Calculated properties

Calculations on V_O with added F near the a-ZrO2/a-Al2O3 interface (5.2 angstroms inside the Al2O3 (amorphous) from interface 1) with DFT-r2SCAN (remark: one site in one model; a nearby site is lower; a lower state of another sort isn't counted; not checked against measurements) yield a binding energy E_b referenced to an isolated F atom, positive for a bound state, with the defect charge unchanged at +1 of 7.48 eV, a binding energy of F relative to a free F atom (positive if bound), Fermi level at midgap of amorphous ZrO2 of 7.23 eV and a dissociation energy for release of a free F atom, E_F = E_CBM of a-ZrO2 of 5.23 eV. Calculations on an O interstitial (O_{i}) in zincblende carborundum (zero net charge) with HSE06 (partly with r²SCAN force constants) + T-matrix (remark: not checked against measurements; from a small supercell, whose images affect the defect strongly; rough, as an atom is too loosely held to be harmonic) yield a lowest-lying phonon scattering resonance frequency, phase-shift derived, sharp or broad of 1.0 THz. Calculations on aqueous-phase Si–N bond breaking by H3PO4 in silicon nitride modeled by the Si(NH2)2(OH)-NHSiH3 cluster (microsolvated by 2 extra waters, 1 mol/L etchant, associative route) with ωB97M-V/C-PCM//B3LYP-D4 (remark: this method missed its lab check) yield a ΔG(separated reactants → adduct IM3) at 25 °C of -38.5 kJ/mol, a Gibbs free energy of the fourth transition state (Si-N bond cleavage) relative to the separated reactants at 25 °C of -25.9 kJ/mol and a free energy of the product complex with respect to the isolated reactants at 25 °C of -45.5 kJ/mol. Calculations on a Si atom (in SiH3; bonded to 3 H, and to Ge of the surface) of reacted Si2H6 (split into SiH3 (on Si) and SiH3 (on Ge)) on buckled-dimer Si0.5Ge0.5(100)p(2×2) surface without adsorbates (surface concentration Γ = 0.82 nm⁻²) with r²SCAN+rVV10 (remark: one random arrangement of the alloy; other products may be lower) yield a length of the shortest silicon–hydrogen bond of 1.48 Å, a d_max(Si–H) of 1.49 Å, a bond length between adsorbate Si and surface Ge of 2.37 Å and a height above the topmost non-hydrogen atom of the adsorbate-free surface of 1.7 Å.